r2SCAN + SOC run on Na₅CuO₂Te (space group P4/mmm) finished: valence-band spin-splitting energy = 0.00 meV, linear spin-splitting coefficient for holes = 0.00 eV Å, conduction-band spin splitting Δc = 0.00 meV, k-linear conduction-band spin-splitting coefficient = 0.00 eV Å
r2SCAN + SOC run on Zn₃PBr₂Cl (space group Pm) finished: valence-band spin-splitting energy = 0.00 meV, conduction-band spin splitting Δc = 0.00 meV, k-linear conduction-band spin-splitting coefficient = 0.08 eV Å
r2SCAN + SOC run on Ca₅Ga₂P₆ (space group Pbam) finished: valence-band spin-splitting energy = 0.00 meV, linear spin-splitting coefficient for holes = 0.00 eV Å, conduction-band spin splitting Δc = 0.00 meV, k-linear conduction-band spin-splitting coefficient = 0.00 eV Å
r2SCAN + SOC run on Rb2BaSrBr6 (space group P21/c) finished: valence-band spin-splitting energy = 0.00 meV, linear spin-splitting coefficient for holes = 0.00 eV Å, conduction-band spin splitting Δc = 0.00 meV, k-linear conduction-band spin-splitting coefficient = 0.00 eV Å
r2SCAN + SOC run on Cs₂AgNbSe₄ (space group Fddd) finished: valence-band spin-splitting energy = 0.00 meV, linear spin-splitting coefficient for holes = 0.00 eV Å, conduction-band spin splitting Δc = 0.00 meV, k-linear conduction-band spin-splitting coefficient = 0.00 eV Å
r2SCAN + SOC run on RaMg₂RuH₈ (space group P4₂/mmc) finished: valence-band spin-splitting energy = 0.00 meV, linear spin-splitting coefficient for holes = 0.00 eV Å, conduction-band spin splitting Δc = 0.00 meV, k-linear conduction-band spin-splitting coefficient = 0.00 eV Å
r2SCAN + SOC run on Cs₄InAsCl₁₂ (space group P4/mmm) finished: valence-band spin-splitting energy = 0.00 meV, linear spin-splitting coefficient for holes = 0.00 eV Å, conduction-band spin splitting Δc = 0.00 meV, k-linear conduction-band spin-splitting coefficient = 0.00 eV Å
r2SCAN + SOC run on Cs₃HF₂ (space group P3̄m1) finished: valence-band spin-splitting energy = 0.00 meV, linear spin-splitting coefficient for holes = 0.00 eV Å, conduction-band spin splitting Δc = 0.00 meV, k-linear conduction-band spin-splitting coefficient = 0.00 eV Å
r2SCAN + SOC run on K₃LuCl₆ (space group R3̄) finished: valence-band spin-splitting energy = 0.00 meV, linear spin-splitting coefficient for holes = 0.00 eV Å, conduction-band spin splitting Δc = 0.00 meV, k-linear conduction-band spin-splitting coefficient = 0.00 eV Å
r2SCAN + SOC run on Bi₃O₄F (space group C2) finished: valence-band spin-splitting energy = 1 meV, conduction-band spin splitting Δc = 28 meV, k-linear conduction-band spin-splitting coefficient = 0.27 eV Å
r2SCAN + SOC run on RaGa₂Te₄ (space group I422) finished: valence-band spin-splitting energy = 0.00 meV, conduction-band spin splitting Δc = 0.00 meV
r2SCAN + SOC run on KSeO₂Cl (space group P2₁/m) finished: valence-band spin-splitting energy = 0.00 meV, linear spin-splitting coefficient for holes = 0.00 eV Å, conduction-band spin splitting Δc = 0.00 meV, k-linear conduction-band spin-splitting coefficient = 0.00 eV Å
r2SCAN + SOC run on Cs₂HfBrCl₅ (space group I4mm) finished: valence-band spin-splitting energy = 0.00 meV, conduction-band spin splitting Δc = 0.00 meV
r2SCAN + SOC run on BaAuScTe₃ (space group P2₁/m) finished: valence-band spin-splitting energy = 0.00 meV, linear spin-splitting coefficient for holes = 0.00 eV Å, conduction-band spin splitting Δc = 0.00 meV, k-linear conduction-band spin-splitting coefficient = 0.00 eV Å
r2SCAN + SOC run on Sr₁₇Ta₁₀S₄₂ (space group P1) finished: valence-band spin-splitting energy = 0.00 meV, conduction-band spin splitting Δc = 5 meV, k-linear conduction-band spin-splitting coefficient = 0.06 eV Å
r2SCAN + SOC run on Bi₂OS₂ (space group C2/m) finished: valence-band spin-splitting energy = 0.00 meV, linear spin-splitting coefficient for holes = 0.00 eV Å, conduction-band spin splitting Δc = 0.00 meV, k-linear conduction-band spin-splitting coefficient = 0.00 eV Å
r2SCAN + SOC run on CuS₂Cl (space group P2₁/c) finished: valence-band spin-splitting energy = 0.00 meV, linear spin-splitting coefficient for holes = 0.00 eV Å, conduction-band spin splitting Δc = 0.00 meV, k-linear conduction-band spin-splitting coefficient = 0.00 eV Å
r2SCAN + SOC run on FrNaS (space group P4/nmm) finished: valence-band spin-splitting energy = 0.00 meV, linear spin-splitting coefficient for holes = 0.00 eV Å, conduction-band spin splitting Δc = 0.00 meV, k-linear conduction-band spin-splitting coefficient = 0.00 eV Å
r2SCAN + SOC run on NaAuThTe₃ (space group Cmcm) finished: valence-band spin-splitting energy = 0.00 meV, linear spin-splitting coefficient for holes = 0.00 eV Å, conduction-band spin splitting Δc = 0.00 meV, k-linear conduction-band spin-splitting coefficient = 0.00 eV Å
r2SCAN + SOC run on K₂AgF₃ (space group Immm) finished: valence-band spin-splitting energy = 0.00 meV, linear spin-splitting coefficient for holes = 0.00 eV Å, conduction-band spin splitting Δc = 0.00 meV, k-linear conduction-band spin-splitting coefficient = 0.00 eV Å
r2SCAN + SOC run on K₃TlCe₂S₆ (space group C2/m) finished: valence-band spin-splitting energy = 0.00 meV, linear spin-splitting coefficient for holes = 0.00 eV Å, conduction-band spin splitting Δc = 0.00 meV, k-linear conduction-band spin-splitting coefficient = 0.00 eV Å
r2SCAN + SOC run on ordered K₀.₅Na₀.₅C (space group Pnma) finished: valence-band spin-splitting energy = 0.00 meV, linear spin-splitting coefficient for holes = 0.00 eV Å, conduction-band spin splitting Δc = 0.00 meV, k-linear conduction-band spin-splitting coefficient = 0.00 eV Å
r2SCAN + SOC run on olivine LiCdPO₄ finished: valence-band spin-splitting energy = 0.00 meV, linear spin-splitting coefficient for holes = 0.00 eV Å, conduction-band spin splitting Δc = 0.00 meV, k-linear conduction-band spin-splitting coefficient = 0.00 eV Å
r2SCAN + SOC run on NaInBr₄ (space group P2₁2₁2₁) finished: valence-band spin-splitting energy = 29 meV, linear spin-splitting coefficient for holes = 0.05 eV Å, conduction-band spin splitting Δc = 0.00 meV